Computed values

Within HSE06, tetragonal SrNiRuGe2 in I-4m2 (-1.5% (001) biaxial strain) is found to have a calculated energy band gap of 0.0 eV.

Within r2SCAN-L, hexagonal tungsten in P6/mmm is found to have a calculated energy band gap of 0.0 eV. Experiment gives W (phase not stated) a band gap of 0 eV (a metal, no gap).

Within DD-RSH-CAM, orthorhombic SnZn4Se5 in Imm2 (+0.5% (001) biaxial strain) is found to have a calculated energy band gap of 1.6 eV.

Within rVV10, trigonal Ag2HfCl6 in P-31m is found to have a calculated energy band gap of 2.4 eV.